Formula  Symmetry  Functional  r.m.s. band velocity at the Fermi level [×10⁶ m/s]  Allen–Dynes logarithmically averaged phonon energy [meV]  Allen–Dynes root-mean-square phonon frequency ω2 [meV]  λ⟨(ħω)²⟩ [meV²]  Phonon energy at which the cumulative electron-phonon coupling λ(ω) reaches half its total [meV]  Phonon cutoff energy [meV]
CaLaCuSi3  Fmmm  r²SCAN  0.45  20  24  230  19  54